Compound & Symmetry & System & Method & Remark & Result & experiment \\
\hline
triclinic C₂₀H₁₀F₈O₄ & No. 2 & - & TASK & - & electron effective mass 4.48 electron masses & - \\
Pb₂SeTe & - & sheet & sX-LDA & doubtful & electron affinity 3.6 eV & - \\
tetragonal Al₄GaN₄As & No. 119 & +1.5% axial strain in the [001] direction & PET-MAD-S 1.6 (machine-learned potential) & - & energy relative to the unstrained cell 1.350 meV/atom; uniaxial stress, positive in tension 2.289 GPa & - \\
orthorhombic vanadium molybdenum boride VMoB & No. 63 & lattice parameters set to TaMoB values & DFT-r2SCAN & - & density of states within about 0.2 eV of the Fermi level 0.434 states/eV per atom & - \\
rhombohedral Pb₃Hg₂S₄Te & No. 160 & P = 4 GPa & DFT-r2SCAN & - & density of states within about 0.2 eV of the Fermi level 0.058 states/eV per atom & - \\
tetragonal MnCuCo₄Sn₂ intermetallic & No. 123 & biaxial ε∥ = +0.75%, (001) plane & DFT (LDA) & - & density of states within about 0.4 eV of the Fermi level 1.032 states/eV per atom; spin polarisation near the Fermi level -6.52 %; largest spin moment on one atom 2.853 μB & - \\
tetragonal BaCaPb intermetallic & No. 129 & - & rVV10 & - & volume 40 Å³ per atom & - \\
trigonal mercury manganese telluride HgMnTe₂ & No. 156 & - & PET-OMat-S (machine-learned potential) & not the ground state & volume 34 Å³ per atom & - \\
monoclinic niobium vanadium nitride Nb₂VN₃ & No. 8 & - & MACE-MPA-0 (machine-learned potential) & - & volume 10 Å³ per atom & - \\
orthorhombic Fe₂CoPt₂Ni₃ intermetallic & No. 47 & -2.25% axial strain in the [100] direction & EAM (force field) & - & volume 12 Å³ per atom & - \\
trigonal GaAl₃PAs₃ & No. 156 & - & DFT-r2SCAN & - & lattice constant a 3.967 Å; lattice constant c 13.05 Å; density 3.795 g/cm³; mean distance to the nearest neighbour 2.422 Å & - \\
GeAs2S2Te2 & Pmm2 & at 0.5 GPa & DFT-HSE06 & - & volume 25 Å³ per atom & - \\
tetragonal Mn₃Co₃Pt₂Ni₂ intermetallic & No. 99 & - & DFT-PBEsol & - & volume 12 Å³ per atom & - \\
tetragonal cesium rubidium iron fluoride Cs₂RbFeF₆ & No. 87 & FM state & DFT-PBEsol & - & volume 19 Å³ per atom & - \\
Co4Pd5PtNi2 & P1 & P1 order with 35% unlike pairs & DFT-HSE06 & doubtful: the cells may be in different spin or electronic states, so their differences needn't come from the stated change & density of states within about 0.4 eV of the Fermi level 0.315 states/eV per atom; spin polarisation near the Fermi level -24.99 %; largest spin moment on one atom 2.362 μB & - \\
AgBC4N4 & P-43m & -1.6% biaxial strain in the (001) plane & HSE06+BSE & - & binding energy of the lowest direct exciton 1.891 eV; energy of the lowest bright exciton 4.328 eV; onset of strong absorption (10 per μm) 4.210 eV; reflectance at 589 nm 6.179 %; refractive index at 589 nm 1.662 & - \\
SnTe & Pm-3m & - & DFT-r2SCAN & - & density of states within about 0.2 eV of the Fermi level 0.657 states/eV per atom; mean Fermi velocity 7.441 10⁵ m/s & - \\
LiAgIn2Se4 & I-4 & +2% biaxial strain in the (100) plane & PET-MAD-S 1.6 (machine-learned potential) & - & energy relative to the unstrained cell 2.483 meV/atom; mean in-plane stress, positive in tension 0.726 GPa & - \\
orthorhombic LiO₂I & No. 63 & - & HSE06+D3(BJ) & - & volume 15 Å³ per atom & - \\
trigonal tungsten molybdenum titanium selenide WMo₂TiSe₈ & No. 156 & - & rVV10 & - & volume 22 Å³ per atom & - \\
TiTaCo4Ni2 & Pmm2 & - & PET-OMat-S (machine-learned potential) & - & lowest optical phonon at the zone centre (negative if imaginary) 138.2 cm⁻¹ & - \\
CuTlTe2 & I-42d & on the lattice of CuInTe2 & DFT (LDA) & - & calculated band gap 0.0 eV & unstrained CuTlTe2 (phase not stated): band gap = 0.9 eV \\
monoclinic tungsten tin selenide WSnSe₄ & No. 8 & - & MACE-MPA-0 (machine-learned potential) & doubtful: it includes the strain energy of another functional's geometry & formation energy -0.2 eV per atom & - \\
Pb2ZrTaO6 & Fm-3m & - & DFT-PBEsol & - & bulk modulus 185 GPa & - \\